At the PBEsol level, the (110) surface of Ti4TaAl5 (space group P4/mmm) (7.9 Å film) shows a density of states within about 0.2 eV of the Fermi level of 0.936 states/eV per atom.